asymmetric 52.2° grain boundary (5 -11 3)/(-5 -9 7) (Σ31) in CsCl-type IrAl by PBEsol + Landauer transport (remark: the same calculation in r2SCAN missed its lab check on pure metals' clean boundaries; may depend on the cell's size; a form of nearly equal energy has another resistance; may not be converged) → areal resistance 8.99 fΩ m², 1 − T̄ for electrons incident from the (5 -11 3) grain (T̄ = mean transmission probability) 74.8 %, 1 − T̄ for electrons incident from the (-5 -9 7) grain (T̄ = mean transmission probability) 74.3 %, Landauer conductance per unit cross-sectional area 0.08289 ×10¹⁵ S/m²
asymmetric 46.4° grain boundary (12 -11 5)/(16 -3 -5) (Σ29) in fcc Al by LAK + Landauer transport (remark: the same calculation in r2SCAN missed its lab check; a lower structure may exist) → areal resistance 0.323 fΩ m², 1 − T̄ for electrons incident from the (12 -11 5) grain (T̄ = mean transmission probability) 29.5 %, 1 − T̄ for electrons incident from the (16 -3 -5) grain (T̄ = mean transmission probability) 32.4 %, Landauer conductance per unit cross-sectional area 0.9588 ×10¹⁵ S/m²
Σ83 (735)[11-2] symmetric tilt grain boundary in fcc Cu by PBEsol + Landauer transport (remark: the same calculation in r2SCAN missed its lab check) → areal resistance 0.193 fΩ m², mean electron reflection probability 18.0 %, Landauer conductance per unit cross-sectional area 0.9320 ×10¹⁵ S/m²
Σ3 (55-7)/(-1-13)[1-10] asymmetric tilt grain boundary in fcc Ir by PBEsol with spin–orbit coupling + Landauer transport (remark: the same calculation in r2SCAN missed its lab check; may not be converged) → areal resistance 0.531 fΩ m², 1 − T̄ for electrons incident from the (55-7) grain (T̄ = mean transmission probability) 48.8 %, 1 − T̄ for electrons incident from the (-1-13) grain (T̄ = mean transmission probability) 51.4 %, Landauer conductance per unit cross-sectional area 0.9447 ×10¹⁵ S/m²
the Σ5 (001) twist grain boundary in C11b MoSi2 by PBEsol + Landauer transport (remark: the same calculation in r2SCAN missed its lab check on pure metals' clean boundaries; sensitive to the cell, as the crystal has few channels; may not be converged) → areal resistance 38.3 fΩ m², mean electron reflection probability 84.1 %, Landauer conductance per unit cross-sectional area 0.02197 ×10¹⁵ S/m²
the bcc W(001) / 8.3 N atoms per nm² / bcc W(001) junction, listed from the bottom up, close-packed rows parallel by PBEsol with spin–orbit coupling + Landauer transport (remark: the same calculation in r2SCAN missed its lab check on sharp joins of pure metals; an idealized interface) → areal resistance 1.40 fΩ m², mean electron reflection probability 53.5 %, Landauer conductance per unit cross-sectional area 0.3814 ×10¹⁵ S/m²
the Σ3 (44-5)/(-2-27)[1-10] asymmetric tilt grain boundary in fcc Rh by r²SCAN + Landauer transport (remark: this method missed its lab check) → areal resistance 0.414 fΩ m², 1 − T̄ for electrons incident from the (44-5) grain (T̄ = mean transmission probability) 47.0 %, 1 − T̄ for electrons incident from the (-2-27) grain (T̄ = mean transmission probability) 50.4 %, Landauer conductance per unit cross-sectional area 1.176 ×10¹⁵ S/m²
N-terminated rock-salt TiN(111) / bcc W(110) junction, lowest layer listed first, 9 and 10 surface cells matched, strain within 0.9%, close-packed rows parallel by LAK + Landauer transport (remark: the same calculation in r2SCAN missed its lab check on sharp joins of pure metals; an idealized interface) → areal resistance 1.54 fΩ m², mean probability of reflection for electrons arriving from the underlying TiN 71.2 %, mean electron reflection probability for incidence from the upper W 46.5 %, Landauer conductance per unit cross-sectional area 0.3817 ×10¹⁵ S/m²
the a fault with a vector of about [0.25 -0.5 0.25], which began as the Al-rich antiphase boundary on (1 0 1) with displacement vector 1/2[1 -1 0] in L12 Al3Lu by PBEsol + Landauer transport (remark: the same calculation in r2SCAN missed its lab check on pure metals' clean boundaries; it slid to another displacement vector as it relaxed) → areal resistance 0.805 fΩ m², mean electron reflection probability 32.6 %, Landauer conductance per unit cross-sectional area 0.4049 ×10¹⁵ S/m²
Σ67 (337)[1-10] symmetric tilt grain boundary in rock-salt ZrN by LAK + Landauer transport (remark: the same calculation in r2SCAN missed its lab check on pure metals' clean boundaries; a lower structure may exist) → areal resistance 2.20 fΩ m², mean electron reflection probability 71.2 %, Landauer conductance per unit cross-sectional area 0.3237 ×10¹⁵ S/m²
(20-25) twin boundary in WC-type WC by r²SCAN + Landauer transport (remark: this method missed its lab check on pure metals' clean boundaries; a lower structure may exist) → areal resistance 17.5 fΩ m², mean electron reflection probability 81.5 %, Landauer conductance per unit cross-sectional area 0.04653 ×10¹⁵ S/m²
Sc substituting for Al at the asymmetric 35.4° grain boundary (1 -4 1)/(-11 -4 5) (Σ27) in L12 Al3Sc, most stable configuration found, antisite areal density 3.76 nm⁻² by PBEsol + Landauer transport (remark: the same calculation in r2SCAN missed its lab check on pure metals' clean boundaries) → areal resistance 2.08 fΩ m², 1 − T̄ for electrons incident from the (1 -4 1) grain (T̄ = mean transmission probability) 54.8 %, 1 − T̄ for electrons incident from the (-11 -4 5) grain (T̄ = mean transmission probability) 53.9 %, Landauer conductance per unit cross-sectional area 0.2618 ×10¹⁵ S/m²